Ta2Nb2C3Si (R3m)
functional: MACE-MPA-0 (machine-learned potential)
V/N: 13 Å^3/atom

Zn4S3Te (Cm), pressurized to 8 GPa
functional: PBE+D3(BJ)
V/N: 20 Å^3/atom

PbGeSi4N8 (F-43m)
functional: GFN1-xTB (tight binding)
computed energy gap: 2.0 eV

Ga2TeSe (P4/mmm)
functional: DFT (PBEsol)
V/N: 22 Å^3/atom